First-principles data

BaAu2O4 (I41/a) by r²SCAN => abs(C_Q) for Au 166 MHz, highest NQR transition frequency for Au 85.2 MHz
MnAu4Al2 (I4/mmm) by r²SCAN => abs(C_Q) for Au 136 MHz, highest NQR transition frequency for Au 68.7 MHz
Cu2AuSiS4 (I-42m) by r²SCAN => abs(C_Q) for Au 135 MHz, highest NQR transition frequency for Au 67.6 MHz
CaIrAlSi2 (I-4m2) by r²SCAN => abs(C_Q) for Ir 115 MHz, highest NQR transition frequency for Ir 57.4 MHz, η of the EFG at Si 0.56
La2IrInC (P4/mmm) by r²SCAN => abs(C_Q) for Ir 1364 MHz, highest NQR transition frequency for Ir 682 MHz
BaIr2GaAs (I4mm) by r²SCAN => abs(C_Q) for Ir 168 MHz, highest NQR transition frequency for Ir 84.4 MHz
CaRhIr2Ga4 (R-3m) by r²SCAN => abs(C_Q) for Ir 24.8 MHz, highest NQR transition frequency for Ir 12.4 MHz
Ba3MgRuIrO9 (P-3m1) by r²SCAN => abs(C_Q) for Ir 271 MHz, highest NQR transition frequency for Ir 137 MHz
Y4Zn2S (C2/m) by r²SCAN => abs(C_Q) for S 1.47 MHz, highest NQR transition frequency for S 0.800 MHz
BaIrZnIn2 (P4/mmm) by r²SCAN => abs(C_Q) for Ir 77.6 MHz, highest NQR transition frequency for Ir 38.8 MHz
Ni2RuIr (I-4m2) by r²SCAN => abs(C_Q) for Ir 56.5 MHz, highest NQR transition frequency for Ir 28.3 MHz
FeRh4Ir4 (I4/mmm) by r²SCAN => abs(C_Q) for Ir 88.8 MHz, highest NQR transition frequency for Ir 45.0 MHz
Sr6MgCu (Amm2) by r²SCAN => abs(C_Q) for Cu 11.5 MHz, highest NQR transition frequency for Cu 5.75 MHz
CsRb3Hg2Sn2 (Pm) by r²SCAN => abs(C_Q) for Hg 567 MHz, highest NQR transition frequency for Hg 289 MHz
Ca3Ir4Ga4 (I-43m) by r²SCAN => abs(C_Q) for Ir 330 MHz, highest NQR transition frequency for Ir 165 MHz
Ba2Au2In (Cmmm) by r²SCAN => abs(C_Q) for Au 377 MHz, highest NQR transition frequency for Au 199 MHz
La2AuAl6Si4 (R-3m) by r²SCAN => abs(C_Q) for Au 87.6 MHz, highest NQR transition frequency for Au 43.8 MHz
Nb2AuIn (I4/mmm) by r²SCAN => abs(C_Q) for Au 339 MHz, highest NQR transition frequency for Au 170 MHz
Ca2IrInC (P4/mmm) by r²SCAN => abs(C_Q) for Ir 1386 MHz, highest NQR transition frequency for Ir 693 MHz
CaYZnIn (P4mm) by r²SCAN => abs(C_Q) for In 133 MHz, highest NQR transition frequency for In 22.1 MHz
Ca8PdAu2 (Cm) by r²SCAN => abs(C_Q) for Au 227 MHz, highest NQR transition frequency for Au 117 MHz
Y4Ru2Au (R-3m) by r²SCAN => abs(C_Q) for Au 11.3 MHz, highest NQR transition frequency for Au 5.64 MHz
BiHfIrO6 (P-31c) by r²SCAN => abs(C_Q) for Hf 933 MHz, highest NQR transition frequency for Hf 200 MHz, V_zz(Ir) 8.40 ×10²¹ V/m², η of the EFG at Ir 0.00, abs(C_Q) for Ir 166 MHz, highest NQR transition frequency for Ir 82.9 MHz
K3AuS2 (R-3c) by r2SCAN+rVV10 => abs(C_Q) for Au 810 MHz, highest NQR transition frequency for Au 405 MHz
TiRh4Ir (Cmmm) by r²SCAN => abs(C_Q) for Ir 212 MHz, highest NQR transition frequency for Ir 109 MHz
FrCdAuS2 (Cmme) by r2SCAN+rVV10 => abs(C_Q) for Au 707 MHz, highest NQR transition frequency for Au 363 MHz
SrCoZnGe2 (I-4m2) by r²SCAN => abs(C_Q) for Co 72.5 MHz, highest NQR transition frequency for Co 14.9 MHz, V_zz(Zn) -0.16 ×10²¹ V/m², η of the EFG at Zn 0.39, abs(C_Q) for Zn 0.483 MHz, highest NQR transition frequency for Zn 0.141 MHz
TaPd3Au2 (Cmmm) by r²SCAN => abs(C_Q) for Au 94.6 MHz, highest NQR transition frequency for Au 53.8 MHz
RbAcHgSe3 (P21/m) by r2SCAN+rVV10 => abs(C_Q) for Hg 139 MHz, highest NQR transition frequency for Hg 70.5 MHz
cesium hexafluoroosmate(IV) (Cs2OsF6) (I4/mmm) by r²SCAN => abs(C_Q) for Os 784 MHz, highest NQR transition frequency for Os 392 MHz
Sr2Ca3Zn2 (C2/m) by r²SCAN => abs(C_Q) for Zn 5.78 MHz, highest NQR transition frequency for Zn 1.70 MHz
Ta2AuAl3 (P63/mmc) by r²SCAN => abs(C_Q) for Au 76.9 MHz, highest NQR transition frequency for Au 38.5 MHz, η of the EFG at Al 0.36